Simulation summary

Task: estimate the r²SCAN result for Y4PdSeS2 in No. 10.
Answer: permittivity at 633 nm (ε1) -0.12 and permittivity at 633 nm (ε2) 9.4